Simulation summary

When 5-atom manganese cluster on the (0001) surface of titanium (lowest form found, unreacted with the surface) is calculated with r²SCAN+rVV10 (remark: this method missed its lab check; a larger cell may hold a lower, longer shape; rests on an intact structure that is metastable against reacting with the surface; the slab's magnetism may be an artefact), the binding energy of one atom to the rest of the adsorbed cluster, relative to an isolated adatom (positive if bound) is 0.04 eV and the E_3 + E_2 − EN (adsorbed clusters, N the total number of atoms) is 0.02 eV.

We ran B3LYP-D4/C-PCM with no outer waters on the [Au(C₂H₃N₃)₂]⁺ cation in water (linear, singlet, ligand bound by 2 ring N, protonated at ring N ×2; ligand, in any protonation state: 1,2,4-triazole) and found that its length of the bond between Au and the ring N of the ligand is 2.032 Å.

When an interstitial nitrogen impurity just beneath the (111) face of molybdenum (the most weakly bound atom of an adsorbed layer of 9.7 N atoms/nm² (5 per cell), with the others left on the surface, most stable site 2.15 to 4.3 Å deep) is calculated with r²SCAN+rVV10 on rescaled rev-vdW-DF2 geometries (remark: the same calculation in rev-vdW-DF2 missed its lab check on pure metals; the layer reconstructs the surface, and other reconstructions may be lower), the energy referenced to nitrogen adsorbed on the surface is 1.18 eV.

When a Si dangling bond (backed by two Si and one Ge, a centre of the Pb family) near the interface of SiO₂/Si₀.₇₅Ge₀.₂₅(001) strained to Si (0.9 Å into the Si0.75Ge0.25 from interface 1, total charge 0, reaction: Si-F + H2O → Si-OH + HF) is calculated with HISS + transition-state theory with a kT/h prefactor (remark: one path at one site in one model; not checked against measurements), the log10 kr (s⁻¹, ZPE-corrected, T = 125 °C) is 0.5 and the log10 kr (s⁻¹, ZPE-corrected, T = 400 °C) is 5.8.

We ran HISS on N on Si's site with added H near the interface of Si4O5N2 on Si(001) (2.1 Å into the Si from interface 1) (remark: one site in one model; one charge is only metastable; the passivant doesn't stay bonded at the defect; the defect moves or rebonds away from this site; includes a wider rearrangement of the stack; its rebonding leaves an atom further out short of a bond; its depth differs with its charge; the same calculation in HSE06 missed its lab check) and found that its Fermi energy relative to the Si VBM at which charge states 0 and -1 are equally stable is 2.99 eV.

We ran r²SCAN+rVV10 on In_5 adsorbed on the (2×1) O/W(110) surface with 0.50 ML O in triply coordinated sites (lowest heaped or upright form) and found that its shortest In-In distance in the cluster is 3.12 Å, its distance to the nearest surface O atom is 2.43 Å, its Bader net charge on the supported cluster (positive = electron-deficient) is 1.51 e, its Hirshfeld net spin population N↑ − N↓ of the cluster is 0.0 Bohr magnetons and its adhesion energy from a single-point free-cluster reference at the supported geometry (positive if bound) is 7.57 eV.

When F-43m InP containing 3.1×10²⁰ cm⁻³ of Y_In defects (1.56% of In sites) (periodic array of neutral dopants, at the undoped r2SCAN+rVV10 lattice, no spin-orbit coupling) is calculated with LAK on r²SCAN geometries (remark: the same calculation in HSE06 missed its lab check), the calculated change in the gap between the host-like VBM and CBM on doping is 0.052 eV.

We ran r2SCAN meta-GGA on an yttrium atom occupying an aluminum lattice site paired with a lanthanum atom occupying an aluminum lattice site in α-alumina in R3̄c (in its lowest form at each charge) (remark: the supercell may bias an open shell's anisotropy; not checked against measurements) and found that its formation energy shift per percent of tensile biaxial (001) strain, q = +1, at EF = EV is -929 meV/%, its strain derivative of the defect formation energy for uniaxial stress along [100] (tensile strain positive), charge state +1, EF at the VBM, minimum over defect orientations is -354 meV/% and its strain coefficient of the formation energy (tension positive) for uniaxial loading along [100] with free lateral relaxation, most positive over orientations, charge +1, Fermi level at EV is -313 meV/%.

When [VOF(OH)(H₂O)₃] (solvent: water) (distorted octahedral, doublet) is calculated with B3LYP-D4/C-PCM with no outer waters, the internuclear distance of the V–F bond is 1.902 Å, the bond length R(V–O_oxo) is 1.602 Å, the V–OH distance is 1.901 Å, the shortest V–OH2 bond length is 2.082 Å and the longest V–O(H2O) bond is 2.512 Å.

We ran LAK on r²SCAN geometries on an O atom (of a hydroxyl; neighbours Zn at 1.99 Å (which has 5 O), Zn at 2.05 Å (4 O); H at 0.969 Å; 0.97 Å from the defect) at interstitial H (charge -1; as a hydroxyl; nearest metals Zn at 2.3 Å, Zn at 2.4 Å, Zn at 2.5 Å, In at 2.5 Å and Zn at 2.8 Å) in amorphous oxide with a metal composition of In:Ga:Zn = 5:1:6 (remark: such values missed their lab check; a learned potential made the glass; it may ionize in a larger cell; metals trap two of the electrons, and in HSE06 such forms are almost never as stable as charge +1) and found that its C_Q (e²qQ/h) of ¹⁷O is -6.73 MHz and its EFG asymmetry parameter η is 0.56.

When outward diffusion of C at the Al-terminated γ-TiAl(110) surface (indices of the four-atom cell, 1.5 C atoms/nm², from its most stable site 2.15 to 5 Å deep to that up to 2.15 Å deep) is calculated with BEEF-vdW on rescaled rev-vdW-DF2 geometries (remark: not checked against measurements; a whole plane shifted sideways, so it may depend on the slab's size), the overall activation barrier Ea (not ZPE-corrected) is 2.29 eV.

We ran detailed balance with unit sticking on r²SCAN+rVV10//rev-vdW-DF2 on Al/Cu-terminated η2-CuAl(001) (axes b < c < a) with adsorbed cyclo[CH₂CH₂CH₂CHCH] (remark: the same calculation in rev-vdW-DF2 missed its lab check on binding energies) and found that its log10 of the desorption rate constant in s⁻¹ at 200 °C is 4.5, its log10 of the desorption rate constant in s⁻¹ at 300 °C is 6.8 and its log10 of the desorption rate constant in s⁻¹ at 400 °C is 8.4.

When the etch step (*Si)2(*SiH)Si• + CHF3(g) → (*Si)2(*SiH)SiF + CHF2(g) (the dangling bond taking F from CHF3) on Si(100)-(2×1), with one H on each dimer atom (1.18 nm² cell) is calculated with rev-vdW-DF2//r²SCAN+rVV10 (remark: not checked against measurements), the E_ads = E(surface + reactant) − E(surface) − E(reactant) is -0.18 eV, the ΔE_rxn with reactants and products at infinite separation is -0.29 eV, the relative energy of the adsorbed product state (separated reactants = 0) is -0.45 eV and the desorption energy of the gas-phase product is 0.17 eV.

We ran r2SCAN meta-GGA on Cl replacing Ti at the N-terminated wurtzite AlN(0001̄)/C54 TiSi₂(001) coincidence interface (substituting on the most compressed Ti site, one solute atom per 0.79 nm², matched at 4:9 surface cells, rotated by 0.1°, AlN strained by 2.5% and 1.9%, with a the shortest axis and c the longest) (remark: not checked against measurements; an idealized interface, with no sites tried inside the AlN; the solute relaxes over 1 Å off that site) and found that its segregation energy from substitutional solution in the TiSi₂ bulk (negative when the solute is bound) is -2.49 eV.

When one V atom on substrate-free monolayer 1H-MoTe₂ with one vacant Mo site is calculated with r²SCAN+rVV10 (remark: this method missed its lab check), the adsorption energy at the most stable site, relative to the isolated atom (positive = bound) is 8.71 eV, the transition-state energy for penetration relative to the free atom is -2.65 eV, the adsorption energy at the most stable site relative to bulk V, negative if more stable than the bulk is -3.79 eV, the energy change on moving one V atom from the bulk to the transition state for crossing the sheet is 2.27 eV, the energy relative to an adatom on the pristine sheet at its deepest site is -6.86 eV and the saddle-point energy for permeation through the sheet, relative to an adatom on the pristine sheet is -0.80 eV.

We ran harmonic transition-state theory on RPBE//rev-vdW-DF2 on the surface reaction HCOOH_ads → CHOH_ads + O_ads on single-crystal Pt(111) and found that its log10(kf/s⁻¹) at 200 °C is -7.0, its log10(kf/s⁻¹) at 300 °C is -3.7, its log10(kf/s⁻¹) at 400 °C is -1.4, its log10 of the site-normalized backward rate constant in s⁻¹ at unit coverages, 300 °C is 6.7 and its log10 of the reactive uptake coefficient per gas-surface collision at T = 300 °C is -20.7.

When interstitial hydrogen in amorphous SnO₂ (charge -1, with H bonded to Sn at 1.72 Å, and 2.81 Å from the nearest O) is calculated with r2SCAN meta-GGA (remark: a learned potential made the glass; this method's wavenumbers just missed their lab check), the wavenumber of the stiffest harmonic H mode is 1873 cm^-1 and the Bader atomic charge of H is -0.33 e.

We ran r²SCAN+rVV10//rev-vdW-DF2 on the reaction SiHI3* → SiI3* + H* on Si-terminated Mo5Si3(110) (remark: the same calculation in rev-vdW-DF2 missed its lab check; it probably has a faster way to split; DFT didn't follow the whole path) and found that its activation barrier relative to the adsorbed reactant is 0.43 eV and its TS energy vs. gas-phase reactant is -0.47 eV.

We ran HSE06 hybrid DFT on interstitial hydrogen paired with a zirconium atom occupying an aluminum lattice site in AlN (aluminum nitride) (charge +1, spin 1/2, about Cs symmetry, nucleus: N with 4 Al at 1.90 to 1.92 Å and 1 H at 2.04 Å, 2.04 Å from the atom with the most spin, mean of 2 alike) (remark: this charge is never the stable one) and found that its atomic p spin population ρp (PAW sphere) is 0.058 electrons.

When β-Ga₂O₃ (space group C2/m) doped with 3.2×10²¹ cm⁻³ Re (8.33% substitution on the Ga sublattice) (periodic array of neutral dopants, site beside 6 O, at the undoped r2SCAN lattice, no spin-orbit coupling) is calculated with LAK on r²SCAN geometries (remark: not checked against measurements; dopant states pin the Fermi level, so the carrier count is an estimate), the mean energy of the lowest minority-spin Re d level in the conduction band above the valence band edge is 3.97 eV, the Ed,min − EV for the lowest minority-spin Re d level in the conduction band is 3.61 eV, the top of the lowest minority-spin Re d level in the conduction band above the valence band edge is 4.08 eV, the lowest minority-spin CB Re d level occupation is 90 % and the localization on Re of the lowest minority-spin Re d level in the CB is 81 %.

We ran harmonic transition-state theory on optB88-vdW//rev-vdW-DF2 on the reaction Si2H6* → SiH3SiH2* + H* on Co/Si-terminated CoSi(100) precovered with 1.3 iPr-amd per nm² (1.56 nm² cell, iPr-amd: N,N'-diisopropylacetamidinate) (remark: the same calculation in rev-vdW-DF2 missed its lab check on clean surfaces' barriers; it may split as it lands) and found that its log10(kf/s⁻¹) at 200 °C is 7.5, its log10(kf/s⁻¹) at 300 °C is 8.4 and its log10(kf/s⁻¹) at 400 °C is 9.1.

We ran LC-ωPBE-D3(BJ)/SMD//B3LYP-D4 on the aqueous oxidation of the Si-H bond of Si-H on the dimer of a nine-atom cage cut from Si(100) and capped with H (a cluster model of silicon) by ClO⁻ (3 further explicit waters, etchant at 1 mol/L, an alternative to the lowest path found, one-step oxidation) (remark: this method missed its lab check; only the oxidant's O transfer was searched, and its Cl transfer may be much faster) and found that its effective activation Gibbs energy at 25 °C (maximum rise above the lowest preceding minimum, reactants included) is 122.9 kJ mol⁻¹.

We ran r²SCAN+rVV10//rev-vdW-DF2 on the reaction Al(Me-amd)(CH₃)* → Al(CH₃)* + Me-amd* on Al-terminated Ni₂Al₃(101̄1) (Me-amd: N,N'-dimethylacetamidinate) (remark: this method puts whole depositions too far uphill) and found that its energy change of the surface reaction, each species adsorbed on its own is -0.04 eV.

We ran r²SCAN-D4//ωB97X-D3(BJ) on the oxygen-transfer redox reaction IrH(PF₃)₃(g) + N₂O(g) → IrH(O)(PF₃)₃(g) + N₂(g) (remark: the same calculation in ωB97M-V missed its lab check on activation energies; strong spin-orbit coupling is left out; a far lower saddle may exist) and found that its enthalpy of the activated complex at 298 K relative to the separated-reactant asymptote (triplet route, elementary step 1 of 2) is 204.6 kJ mol⁻¹.

We ran r²SCAN+rVV10 on the band of the bend of OH bonded to two Hf (the 6th highest in wavenumber of 7 such; 2 modes per cell) at the reacting site before the step O-H* + O-Hf(OH)3* → (O)2Hf(OH)2* + H2O (earlier: HfCl4 binds at O-H and loses Cl as HCl, then H2O replaces the grafted group's Cl with OH, releasing HCl (three times)) on hydroxylated monoclinic HfO2(-111), with 2.3 terminal OH and 2.3 bridging OH per nm² (1.3 nm² cell) (remark: not checked against measurements) and found that its infrared intensity per cell for polarization perpendicular to the surface is 74 km/mol.

We ran ωB97M-V/SMD//B3LYP-D4 on the F⁻-induced scission of the Sn–O bond of SnF₃-OSi(OH)₃ (a model cluster for Sn silicate) in water (3 further explicit waters, etchant at 1 mol/L, a path on which the metal first binds the new group) (remark: this method missed its lab check; no saddle was found, so a constrained structure stands in for it; includes the metal's uptake of water; the metal may hold too few waters; forms with a further bridge, which can be much lower, were left out) and found that its E_elec(TS3, Sn–O cleavage) − ΣE_elec(isolated reactants) is -182.5 kJ mol⁻¹.

When a vacancy paired with a substitutional silicon impurity in Ge (germanium) (net spin 2 μB at charge -2 and 1 μB at charge -3) is calculated with DD-r²SCAN (remark: the spin is unsure; the pair isn't bound at some charges; other motions may carry the capture; depends on the cell's size; such barriers missed their lab check, and real ones can be far lower), the ΔEb for h⁺ capture (Marcus), initial charge state -3 is 1.04 eV.

We ran HSE06 on r²SCAN geometries on a Zn atom (bonded to 4 O at 1.95 to 2.09 Å) (the lower in coupling of 2 such) in amorphous Ga-Zn-O with Ga:Zn = 1:5 (defect-free, quenched sample 6) (remark: such values missed their lab check; a learned potential made the glass) and found that its electric quadrupole interaction constant C_Q(⁶⁷Zn) is 35.0 MHz.

We ran r2SCAN meta-GGA on a Ga atom (bonded to 4 O at 1.81 to 1.89 Å) in amorphous Ga-Zn-O with Ga:Zn = 1:1 (defect-free, quenched sample 8) (remark: such values missed their lab check; a learned potential made the glass) and found that its ⁷¹Ga quadrupole coupling C_Q (eQV_zz/h) is 15.1 MHz and its EFG asymmetry parameter η is 0.31.

We ran rev-vdW-DF2//r²SCAN+rVV10 on the etch step *PH2 + *PH → *P + PH3(g) (PH3 forming from PH2 and a neighbouring PH; once the site has reacted with 3 HF) on (110) face of GaP with no preadsorbed species (1.25 nm² cell) (remark: not checked against measurements; a better way to the gas may need less; the product's form varies between like surfaces) and found that its desorption energy of the gas-phase product is 1.23 eV.

When the aqueous species Hf(C₂H₃O₂)₂(OH)₄²⁻ (pentagonal bipyramidal, singlet, ligand bound by 3 carboxyl O; ligand, in any protonation state: acetate) is calculated with ωB97M-V/SMD//B3LYP-D4 with 12 explicit outer waters, the total IAO charge of the explicit outer hydration shell is -0.71 e.

We ran r2SCAN meta-GGA on Be-for-Cu substitution in amorphous Cu₅₀Ta₅₀ (mean over sites) (remark: this method missed its lab check; a learned potential made the glass; only 2 sites gave a value; sites were chosen for an easy hop of the host's atom) and found that its Q − Q_self for the vacancy hop, with Cu as the self-diffusing atom (barrier difference less binding) is 0.01 eV.